Q: What does PBEsol on HSE06 geometries give for an O vacancy with added H and F (charge +2; 0.6 Å into the amorphous InGaZnO4 from the interface; nearest its centre are F at 1.1 Å, Al at 1.8 Å and H at 2.1 Å) in a stack of amorphous Al2O3 on an amorphous InGaZnO4 substrate (remark: atoms' shifts narrowly missed their lab check; one small model of the interface; includes a wider rearrangement of the stack; an unsure alignment)?
A: The initial-state In 3d binding energy shift due to the defect, for a single atom 4.5 Å from the defect centre is 0.25 eV.